Calculated properties

Calculations on a single O-for-S substitution in a freestanding 2H-MoS$_{2}$ monolayer strained in plane to ε$_{xx}$ = ε$_{yy}$ = +4% with DFT-HSE06 (remark: not checked against measurements) yield a formation energy of the neutral defect, referenced to O$_{2}$ gas and α-S of -0.49 eV.